{"compound": "InMgY", "space_group": "P-62m, No. 189", "method": "r2SCAN meta-GGA", "phonon cutoff energy [meV]": 35}
{"compound": "Al7InN8", "space_group": "Cm, No. 8", "system": "conduction electrons", "method": "PBEsol on HSE06 bands", "phonon cutoff energy [meV]": 110}
{"compound": "pyrite-type SnO2", "space_group": "Pa-3", "system": "holes", "method": "PBEsol on HSE06 bands", "remark": "At their thermal speed the carriers would travel less than 0.5 nm between collisions, so transport in bands, which the calculation assumes, doesn't hold", "phonon cutoff energy [meV]": 85}
{"compound": "cinnabar (HgS)", "space_group": "P3221", "system": "electrons", "method": "PBEsol on HSE06 bands+SOC", "phonon cutoff energy [meV]": 43}
{"compound": "Al3Ni5", "space_group": "Cmmm, No. 65", "method": "r2SCAN meta-GGA", "phonon cutoff energy [meV]": 52}
{"compound": "nickel monosilicide (NiSi)", "space_group": "Pmmn, No. 59", "method": "r2SCAN meta-GGA", "phonon cutoff energy [meV]": 54}
{"compound": "rock-salt TaC", "space_group": "Fm-3m", "method": "r2SCAN meta-GGA", "phonon cutoff energy [meV]": 84}
{"compound": "ThNiSi", "space_group": "I41md", "method": "PBEsol+SOC", "phonon cutoff energy [meV]": 46}
{"compound": "YRu3B2", "space_group": "P6/mmm", "method": "r2SCAN meta-GGA", "phonon cutoff energy [meV]": 87}
{"compound": "rock-salt hafnium carbide", "method": "PBEsol+SOC", "phonon cutoff energy [meV]": 86}
{"compound": "Cu2ScSi2", "space_group": "I4/mmm, No. 139", "method": "r2SCAN meta-GGA", "phonon cutoff energy [meV]": 64}
{"compound": "Sc5AsS5", "space_group": "C2/m, No. 12", "method": "r2SCAN meta-GGA", "phonon cutoff energy [meV]": 41}
{"compound": "half-Heusler BiCuMg", "method": "r2SCAN meta-GGA", "phonon cutoff energy [meV]": 30}
{"compound": "Cu3Al", "space_group": "P63/mmc", "method": "r2SCAN meta-GGA", "phonon cutoff energy [meV]": 39}
{"compound": "calcium diantimonide (CaSb2)", "space_group": "P2_1/m, No. 11", "method": "r2SCAN meta-GGA", "phonon cutoff energy [meV]": 25}
{"compound": "CdTi2C", "space_group": "P6_3/mmc, No. 194", "method": "r2SCAN meta-GGA", "phonon cutoff energy [meV]": 82}
{"compound": "IrLi2Si3", "space_group": "P6_3/mmc, No. 194", "method": "r2SCAN meta-GGA", "phonon cutoff energy [meV]": 69}
{"compound": "Cu4Si", "space_group": "I4/m, No. 87", "method": "r2SCAN meta-GGA", "phonon cutoff energy [meV]": 37}
{"compound": "Zn2YLaGe2", "space_group": "P6_3/mmc, No. 194", "method": "r2SCAN meta-GGA", "phonon cutoff energy [meV]": 29}
{"compound": "TlPdLa", "space_group": "P-62m, No. 189", "method": "PBEsol+SOC", "phonon cutoff energy [meV]": 19}
{"compound": "MoW", "space_group": "Fd-3m, No. 227", "method": "r2SCAN meta-GGA", "phonon cutoff energy [meV]": 32}
{"compound": "magnesium peroxide (MgO2)", "space_group": "Pa-3, No. 205", "system": "conduction electrons", "method": "PBEsol on HSE06 bands", "remark": "At their thermal speed the carriers would travel less than 0.5 nm between collisions, so transport in bands, which the calculation assumes, doesn't hold", "phonon cutoff energy [meV]": 109}
{"compound": "Y2Sc2O", "space_group": "P4/mmm", "method": "r2SCAN meta-GGA", "phonon cutoff energy [meV]": 61}
{"compound": "gamma-Rh2SrAs2", "method": "r2SCAN meta-GGA", "phonon cutoff energy [meV]": 32}
{"compound": "Sn3La6O2", "space_group": "I4/mmm, No. 139", "method": "PBEsol+SOC", "phonon cutoff energy [meV]": 41}
{"compound": "CaCu5-type Cu5Sr", "method": "r2SCAN meta-GGA", "phonon cutoff energy [meV]": 31}
{"compound": "ZnIrNiTi", "space_group": "I-4m2, No. 119", "method": "r2SCAN meta-GGA", "phonon cutoff energy [meV]": 39}
{"compound": "CrB-type yttrium monosilicide", "method": "r2SCAN meta-GGA", "phonon cutoff energy [meV]": 42}
{"compound": "Sc3GeN", "space_group": "Cmcm, No. 63", "method": "r2SCAN meta-GGA", "phonon cutoff energy [meV]": 61}
{"compound": "V4AlC3 MAX phase", "space_group": "P63/mmc", "method": "r2SCAN meta-GGA", "phonon cutoff energy [meV]": 93}
{"compound": "Ta5As4", "space_group": "I4/m, No. 87", "method": "r2SCAN meta-GGA", "phonon cutoff energy [meV]": 32}
{"compound": "Y5S7", "space_group": "C2/m", "method": "r2SCAN meta-GGA", "phonon cutoff energy [meV]": 43}